Computed values

Calculations on a two-dimensional structure of germanium carbide (-0.8% uniaxial strain along a shortest lattice vector) with MS2 yield a strain energy per atom of 1.352 meV per atom and a uniaxial membrane stress (negative in compression) of -1.210 N/m.

Calculations on ordered Ge₀.₅Si₂.₅N₄ (R3̄m, #166) (+0.75% biaxial strain in the (0001) plane) with GFN1-xTB (tight binding) yield a strain energy per atom of 1.744 meV per atom and a mean biaxial stress (tension positive) of 3.959 GPa.

Calculations on zinc telluride (P6₃mc, #186) (+2% biaxial strain in the (0001) plane, other dimensions held) with GGA-PBEsol yield a strain energy per atom of 8.208 meV per atom and a mean biaxial stress (tension positive) of 2.297 GPa.

Calculations on CdHgSeTe (R3m) (-1% uniaxial strain along [0001]) with GGA-PBEsol yield a strain energy per atom of 0.557 meV per atom and a uniaxial stress σ (positive in tension) of -0.541 GPa.

With PET-MAD-S 1.6 (machine-learned potential), we obtain for hcp iridium (+1% biaxial strain in the (0001) plane) a strain energy per atom of 4.537 meV per atom and a mean biaxial stress (tension positive) of 4.911 GPa.

Calculations on Al5 Rh2 Ru3 (P4/mmm, #123) (+1% biaxial strain in the (100) plane) with vdW-DF-cx (remark: doubtful: it includes the strain energy of another functional's geometry) yield a strain energy per atom of 1.652 meV per atom.

With PET-MAD-S 1.6 (machine-learned potential), we obtain for P2 Sc1 Ta1 (P3̄m1, #164) (+3% biaxial strain in the (0001) plane) a strain energy per atom of 21.85 meV per atom and a mean biaxial stress (tension positive) of 6.745 GPa.

With SevenNet-l3i5 (machine-learned potential), we obtain for Cd7 S3 Se2 Te2 (Imm2, #44) (-0.5% biaxial strain in the (010) plane) a strain energy per atom of 0.308 meV per atom and a mean biaxial stress (tension positive) of -0.332 GPa.

Calculations on Al3 As2 Ga3 P4 (Pmm2, #25) (+2% uniaxial strain along [010], other dimensions held) with SevenNet-l3i5 (machine-learned potential) yield a strain energy per atom of 3.479 meV per atom and a uniaxial stress σ (positive in tension) of 2.530 GPa.

With PET-OMat-S (machine-learned potential), we obtain for Co1 Fe6 (C2/m, #12) (-1% uniaxial strain along [001]) a strain energy per atom of 0.878 meV per atom and a uniaxial stress σ (positive in tension) of -2.536 GPa.

Calculations on In3AlP2As2 (Cm) (+4.5% biaxial strain in the (100) plane, other dimensions held) with CHGNet 0.3.0 (machine-learned potential) yield a strain energy per atom of 30.98 meV per atom and a mean biaxial stress (tension positive) of 4.018 GPa.

Calculations on Ag1 Au3 Pd2 (C2/m, #12) (-0.5% biaxial strain in the (001) plane) with SevenNet-l3i5 (machine-learned potential) yield a strain energy per atom of 0.457 meV per atom and a mean biaxial stress (tension positive) of -0.856 GPa.